Calculations on a (110) film of RuIr (about 8 Å thick ({100} on the underlying cubic axes), with Ge for the outermost Ir) with GGA-PBE yield an average DOS within approximately ±0.2 eV of the Fermi level of 1.252 states/eV per atom.
With GGA-PBE, we obtain for a (010)-oriented surface of CsRb (P21/m) (film 21.0 angstroms in thickness) (remark: doubtful: the k-mesh, or the interpolation on it, may be too coarse) an average DOS within approximately ±0.2 eV of the Fermi level of 1.001 states/eV per atom.
Calculations on the (001) surface of SrPtIn2 (Cmcm) (12.0 Å film) with GGA-PBEsol (remark: doubtful) yield an average DOS within approximately ±0.2 eV of the Fermi level of 0.554 states/eV per atom.
With GGA-PBEsol, we obtain for NiIn4 (Ccce) an average DOS within approximately ±0.2 eV of the Fermi level of 0.496 states/eV per atom.